Simulation summary

fluorinated anatase TiO2(101), with 5.2 terminal F and 5.2 bridging F per nm², after adsorbing 5.2 HF per nm², removal of one surface atom as TiF4(g), lateral cell area of 1.16 nm² / RPBE//r2SCAN+rVV10 (remark: not checked against measurements; a rebuilt layer, which a real surface needn't reach; an upper bound) / removal energy (at the easiest site found, with any ligands taken from the surface): 1.55 eV